Compound  Space group  Case  Theory  Remark  Result  experiment
BaPb5O6  C2/m  -  optB88-vdW  doubtful: it includes the strain energy of another functional's geometry  E_f -1.5 eV atom⁻¹  -
HfN (hafnium nitride)  P6_3/mmc  started as P63/mmc  SOGGA11  -  D(E) averaged from about 0.2 eV below to about 0.2 eV above EF 0.252 states/eV per atom; arithmetic mean of the Voigt and Reuss shear moduli 179.0 GPa; E_VRH 441.9 GPa; c11 553.2 GPa; c12 152.2 GPa; c13 120.5 GPa  HfN (Fm-3m): shear modulus = 141 GPa (isotropic average); HfN (rock salt, Fm-3m): Young's modulus = 411 GPa
Ru4CoPtAl6  P4/mmm  -1% biaxial strain in the (001) plane  r2SCAN meta-GGA  -  D(E) averaged from about 0.4 eV below to about 0.4 eV above EF 0.538 states/eV per atom; E_strained − E_unstrained 3.144 meV atom⁻¹; mean in-plane stress (negative in compression) -3.852 GPa  -
LiCdInTe2Se  P1  P1 order with 56% unlike pairs  PET-OMAD-S (machine-learned potential)  -  polycrystalline transverse sound velocity 1.493 km/s; ΘD (elastic) 159.4 K  -
Pt2MnGa  Fm-3m  -  TPSS  -  magnetization M 1.0 Bohr magnetons per atom  -
Ti3ZrO  Pm-3m  -  rMS-RPBEl  -  volume per atom 15 Å³/atom  -
Co5Pd4Ni  P3m1  +2% uniaxial strain along [1-100], other dimensions held  DFT (PBEsol)  -  magnetization M 1.1 Bohr magnetons per atom  -
Hf4NiPd7Zn4  P-43m  -  HSE06 hybrid DFT  -  volume per atom 16 Å³/atom  -
Pb2OSe  P4/nmm  -  HSE06 hybrid DFT  -  calculated minimum direct band gap 2.014 eV  -
NaLaRuH6  F-43m  -  DFT (PBEsol)  -  CBM effective mass 0.69 mₑ  -
Pd5Zn  P4/mmm  -  PET-OMAD-S (machine-learned potential)  -  K0 183 GPa  -
Hf3Pd4Si4  Immm  -  DFT (PBEsol)  -  K0 185 GPa  -
ZrPt2S6  C2/m  -1.5% uniaxial strain along [010]  rev-vdW-DF2  -  volume per atom 20 Å³/atom  -
orthorhombic KCNS  -  +1% uniaxial strain along [100]  DFT (PBEsol)  -  lowest Γ-point phonon frequency excluding acoustic modes (imaginary reported as negative) 63.40 cm^-1; average high-frequency dielectric constant 2.950; direction-averaged n(0) 1.718  unstrained KCNS (Pbcm): refractive index = 1.66 (at 589 nm)
Mn3CoPd2  P4/mmm  -  PET-OMat-S (machine-learned potential)  -  lowest Γ-point phonon frequency excluding acoustic modes (imaginary reported as negative) 96.92 cm^-1  -
Mn4CuTe8  F-43m  -  HSE06 hybrid DFT  -  D(E) averaged from about 0.4 eV below to about 0.4 eV above EF 0.360 states/eV per atom; spin polarization near the Fermi level 70.54 %; largest on-site spin moment 4.228 Bohr magnetons  -